DFT results

compound; symmetry; method; shear modulus [GPa]; Young's modulus [GPa]
orthorhombic CuCd3AlTe5; C2221; r2SCAN+rVV10; 17; 46
tetragonal CaRe4B4; P42/n; DFT (PBEsol); 128; 329
rhombohedral AlSeBr; R3m; r2SCAN+rVV10; 15; 37
Ti4V4Fe15Si9; R3m; DFT (r2SCAN); 163; 403
Y3Au3BiSb3; R3c; r2SCAN+rVV10; 44; 112
Cu2ZnO3; I-4m2; r2SCAN+U; 26; 74
RhSbSe; P213; r2SCAN+rVV10; 77; 193
Cu5Te4; P4mm; DFT (r2SCAN); 19; 51
MgAl5; P63/mmc; DFT (r2SCAN); 39; 101
tetragonal AgGa3Sb2Te2; P-4m2; r2SCAN+rVV10; 23; 61
monoclinic Ag2Au3Ga; C2/c; DFT (r2SCAN); 21; 61
trigonal Zn6ScHfN6; P-3m1; DFT (r2SCAN); 80; 208
tetragonal HgIn4As5; I-4; DFT (r2SCAN); 19; 52
rhombohedral La2Mg14Ga3; R-3m; DFT (r2SCAN); 34; 82
orthorhombic Sc3HfN4; Cmmm; r2SCAN+rVV10; 184; 438
tetragonal SrLu2H4O2; I4/mmm; DFT (r2SCAN); 39; 101